DFT results

Experimentally, Cr2B (phase not stated) has a work function of 2.58 eV (298 K). Within r2SCAN meta-GGA, the (112) surface of Cr2B (space group I4/mcm) (no spin) is found to have a work function of 4.03 eV.
The (11-20) surface of Fe2Pd3CuAl6 (space group P-3m1) was studied in r2SCAN meta-GGA, where its work function equals 4.77 eV.